First-principles data

orthorhombic In5Zn (Pmma), same cell size and shape as Mg5Zn by r2SCAN meta-GGA -> calculated band gap 0.0 eV
MnCu2SO6 (R3) by DFT (PBEsol) (remark: doubtful) -> calculated band gap 0.0 eV
β-molybdenum disilicide, (10-10) biaxial strain, ε_∥ = +1.6%, ε_⊥ = 0 by WC (remark: doubtful: the gap is so narrow that the bands may be crossed or inverted) -> calculated band gap 0.1 eV
triclinic HfNbTaTiC4 (P-1), (100) biaxial strain, ε = -2.4% by HSE12 -> calculated band gap 0.0 eV
monoclinic TiSb3P (Pm), +3% strain applied along the [010] axis by r2SCAN meta-GGA -> calculated band gap 0.0 eV
orthorhombic Al4ZrGeS10 (Amm2), (100) biaxial strain, ε = -1% by HSE06 hybrid DFT -> calculated band gap 1.4 eV
monoclinic In4N3P (Cm), (001) biaxial strain, ε = +2.4% by N12 -> calculated band gap 0.0 eV
orthorhombic MnFe3PtNi (Pmm2), at 2.5 gigapascals by HSE12 -> calculated band gap 0.0 eV
Mg3ZnV2O8 (R-3m), -1.2% uniaxial strain along [0001] by DFT (PBEsol) -> calculated band gap 0.0 eV
wolframite-type InVO4 (P2/c) by r2SCAN0 -> calculated band gap 4.0 eV
orthorhombic Cd2Pb3S3Se2 (Imm2), same cell size and shape as Mg2Pb3S3Se2 by HSE06 hybrid DFT -> calculated band gap 0.7 eV
CaGeTe2O8 (R-3m) by HSE06 hybrid DFT -> calculated band gap 0.0 eV